| formula | symmetry | case | functional | remark | result |
|---|---|---|---|---|---|
| alpha-quartz SiO2 | P3221 | Hf on Si's site next to interstitial H, net spin 1 μB at charge 0 and 0 μB at charge -1, in a metastable form at charge 0 | HISS | one charge is never the lowest (negative U); this method missed its lab check | (0/−1) thermodynamic transition level above the valence band edge 4.74 eV; (0/−1) thermodynamic transition level below the conduction band edge 4.24 eV |
| one Pt atom on unsupported monolayer 1H-MoS2 with a 21.8° tilt boundary of pentagon-heptagon pairs, Mo-Mo bonded | - | at its adsorption site | r2SCAN+rVV10 | - | Bader effective charge of Pt, positive for electron loss -0.34 e; Hirshfeld-partitioned spin magnetization on Pt 0.00 μ_B; net spin magnetization 0 μ_B; shortest Pt-S distance 2.30 Å; shortest Pt-Mo distance 2.58 Å |
| double-layer WSSe with AbA BcB stacking order and S-terminated outer surfaces (planes S, W, Se, Se, W, S) | - | anion positions in capital letters, lowest atomic plane first | HSE06 on r2SCAN+rVV10 geometries | not checked against measurements | energy difference between the two topmost valence bands at K 41 meV; electrostatic potential offset Δφ of the upper layer relative to the lower (averaged over atomic positions) -32.0 mV |
| the gas-phase dissociation PI → P + I | - | - | CCSD(T)//ωB97X-D3(BJ) | not checked against measurements | bond strength (BDE, 0 K) 2.01 eV |
| monoclinic Ga2O3 | - | vacancy–N complex (V_O–N_O), lowest-energy state along the hop path | DFT-r2SCAN | a rival form or path lies close; not checked against measurements | relaxation volume (charge state +1, electron reservoir at the VBM) 3.9 Å^3; relaxation volume at charge +1, Fermi level at the bottom of the conduction band 11.2 Å^3 |
| monoclinic HfO2 | - | vacancy–Sn complex (V_O–Sn_Hf), O site with Hf coordination number 3 and average bond distance 2.08 Å, supercell moment 0 μB for charge +2, 1 μB for charge +1, metastable atomic arrangement for charge +1 | HISS | one charge is never the lowest (negative U); such values missed their lab check | luminescence band width at 0 K for capture of an electron by the defect with charge +2 0.49 eV |
| zinc-blende BN | - | O substitutional on N (O_N), overall spin moment 0 μB when the defect charge is +1, 1 μB when it is 0 | DFT-r2SCAN | one charge is never the lowest (negative U); the carrier changes its orbital on the way; from an extrapolated curve; such barriers missed their lab check, and real ones can be far lower | E_b,n (classical, CC diagram, q = +1 before capture) 0.13 eV; non-radiative electron-capture barrier by Marcus theory, starting from charge state +1 0.13 eV |
| gaseous [Zn(NHMe)2]2 | - | - | PBE0-D3(BJ) | - | closest Zn-N separation between the central atom and its ligands 1.818 Å; upper end of the range of central Zn to ligand N distances 2.025 Å; q_IAO of the central Zn 1.39 e; net Bader charge on the Zn center 1.11 e; d(M···M), M = central atom 2.823 Å |
| amorphous InGaZnO4 (cooled at 3 K/ps) | - | O atom (bonded to 3 In and 1 Zn; 3.40 Å from the defect) at an O vacancy holding two H (charge 0; as two H on metals; the missing O was bonded to 2 In and 1 Zn; nearest metals In at 2.0 Å, In at 2.1 Å, Zn at 2.2 Å, Ga at 2.9 Å and Zn at 3.3 Å) | DFT-r2SCAN | such values missed their lab check; a learned potential made the glass | ¹⁷O QCC (C_Q) -2.64 MHz; η_Q 0.34 |
| dissociation of Al(N(CH3)2)F2* into Al(N(CH3)2)F* and F* on Al-terminated RuAl(100) | - | - | rev-vdW-DF2 | - | d_TS(Al-F), breaking bond 3.32 Å; ν‡ (magnitude of the imaginary frequency, fixed slab) 105 1/cm; Bader charge on the adsorbate in the transition state (net) -1.66 e; zero-point energy correction to the forward activation energy -0.04 eV |
| aluminum nitride AlN | P63mc, no. 186 | ordered Be-for-Al substitution (1 per 8 Al sites), wurtzite-type, uncharged Al7BeN8 cell in space group P3m1, under pure shear stress along [-12-10] on (10-10), remaining stresses relaxed | DFT-r2SCAN | not checked against measurements; earlier instabilities weren't tested | theoretical shear strength at the first true-stress peak 17.1 GPa; shear strain (engineering) at peak stress 23.2 %; ideal shear strength change (τ_alloy − τ_host)/τ_host -14.0 % |
| gaseous MoEt⁻ | - | quintet, anion of: ethylmolybdenum | ωB97X-D3(BJ) | - | Mo–C distance (center to ligand) 2.160 Å |
| the gas-phase dissociative electron attachment e⁻ + SnMe2(NH2)2 → SnMe2(NH2) + NH2⁻ | - | - | CCSD(T)//ωB97X-D3(BJ) | not checked against measurements | thermochemical onset at 0 K 2.56 eV |
| CH2CHCCH2/Mo(110) adsorption system | - | - | rev-vdW-DF2 | - | q_ads (Bader) -1.34 e; work-function difference between the surface with and without the adsorbate, one adsorbate per 1.12 nm² -0.44 eV; highest harmonic wavenumber of the adsorbate 3012 1/cm |
| Cu/Cu(111), single adatom at an A-type step with alternating Cu and Ta edge atoms | - | - | RPBE | the same calculation in r2SCAN+rVV10 missed its lab check on barriers; the added element's arrangement is assumed | hopping activation energy on the upper side of the step, on the terrace 0.062 eV; activation energy for adatom hopping along the foot of the step 0.318 eV; descent saddle-point energy for the hop mechanism, relative to the upper-edge adsorption site 0.233 eV; E_ES (hopping), descent saddle relative to terrace saddle -0.204 eV; step-descent barrier by exchange, from the upper step edge 0.129 eV; ESB for descent by exchange (descent transition state relative to terrace transition state) -0.308 eV |
| cubic Ge | Fd-3m, no. 227 | struck Ge lattice atom, PKA coordinated by 4 Ge, 144-atom supercell, 0 K, recoil direction [0.69 1 -0.38], 54° from the direction to a bonded neighbor, impact parameter 1.3 Å with the Ge atom 4.5 Å ahead, single trajectory, PKA energy 27.1 eV | DFT-r2SCAN | not checked against measurements; may depend on the cell's size, as an interstitial ended nearer an image of its vacancy | stored energy of the relaxed damage 6.22 eV |